First-principles data

AgMg3Sr4 (110) in P4/mmm (14.3 Å film) was studied in r2SCAN+rVV10, where its calculated band gap equals 0.00 eV.